Calculated properties

1. InGaZnO4 in a low-density amorphous state at 4.75 g/cm³, O atom (bonded to 1 In and 2 Zn at 1.85 to 2.08 Å), no defects, quench #2: r2SCAN meta-GGA (remark: such values missed their lab check; a learned potential made the glass) quadrupole coupling C_Q of ¹⁷O 5.76 MHz, field-gradient asymmetry η 0.37
2. non-crystalline In-Zn oxide of metal composition In:Zn = 1:1, O atom (bonded to 3 In; 2.67 Å from the defect) at interstitial H (charge +1; as a hydroxyl; nearest metals Zn at 2.4 Å, Zn at 2.6 Å, In at 2.6 Å, In at 2.8 Å and In at 3.0 Å): LAK on r2SCAN geometries (remark: such values missed their lab check; a learned potential made the glass) quadrupole coupling C_Q of ¹⁷O 4.82 MHz
3. non-crystalline In-Ga oxide of metal composition In:Ga = 1:5, O atom (bonded to 1 In and 2 Ga; 3.43 Å from the defect) at interstitial H (charge +1; as a hydroxyl; nearest metals Ga at 2.3 Å, Ga at 2.6 Å, Ga at 2.6 Å, Ga at 2.7 Å and Ga at 2.9 Å): HSE06 on r2SCAN geometries (remark: such values missed their lab check; a learned potential made the glass) quadrupole coupling C_Q of ¹⁷O 5.66 MHz
4. a-In–Ga–Zn–O with cation ratio In:Ga:Zn = 2:1:1, O atom (bonded to 2 In and 1 Ga at 1.91 to 2.09 Å), no defects, quench #1: HSE06 on r2SCAN geometries (remark: such values missed their lab check; a learned potential made the glass) quadrupole coupling C_Q of ¹⁷O 4.61 MHz
5. non-crystalline In-Ga oxide of metal composition In:Ga = 1:1, O atom (bonded to 3 In and 1 Ga at 1.86 to 2.31 Å), no defects, quench #2: HSE06 on r2SCAN geometries (remark: such values missed their lab check; a learned potential made the glass) quadrupole coupling C_Q of ¹⁷O -1.80 MHz
6. a-In–Ga–Zn–O with cation ratio In:Ga:Zn = 4:2:3, O atom (bonded to 1 In and 2 Ga; 3.90 Å from the defect) at interstitial H (charge +1; as a hydroxyl; nearest metals In at 2.6 Å, In at 2.6 Å, In at 2.7 Å, Ga at 2.8 Å and In at 3.0 Å): HSE06 on r2SCAN geometries (remark: such values missed their lab check; a learned potential made the glass) quadrupole coupling C_Q of ¹⁷O 5.00 MHz
7. amorphous Ga2O3, O atom (bonded to 3 Ga at 1.85 to 1.99 Å) (the lower in coupling of 2 such), no defects, quench #3: r2SCAN meta-GGA (remark: such values missed their lab check; a learned potential made the glass; the sign means little, as η is near 1) quadrupole coupling C_Q of ¹⁷O -4.86 MHz, field-gradient asymmetry η 0.99
8. a-In–Ga–Zn–O with cation ratio In:Ga:Zn = 1:1:2, O atom (bonded to 1 In, 1 Ga and 2 Zn; 2.97 Å from the defect) at an O vacancy holding one H (charge +1; as H on metal; the missing O was bonded to 2 In and 2 Zn; nearest metals Zn at 1.8 Å, In at 2.1 Å, In at 2.3 Å, Zn at 2.5 Å and In at 3.1 Å): r2SCAN meta-GGA (remark: such values missed their lab check; a learned potential made the glass) quadrupole coupling C_Q of ¹⁷O -3.17 MHz, field-gradient asymmetry η 0.17
9. a-In–Ga–Zn–O with cation ratio In:Ga:Zn = 3:1:2, O atom (bonded to 3 In and 1 Zn; 3.10 Å from the defect) at an O vacancy holding one H (charge +1; as H on metal; the missing O was bonded to 2 In, 1 Ga and 1 Zn; nearest metals In at 2.0 Å, In at 2.2 Å, Ga at 2.3 Å, Zn at 2.9 Å and Ga at 3.3 Å): r2SCAN meta-GGA (remark: such values missed their lab check; a learned potential made the glass) quadrupole coupling C_Q of ¹⁷O 2.56 MHz, field-gradient asymmetry η 0.47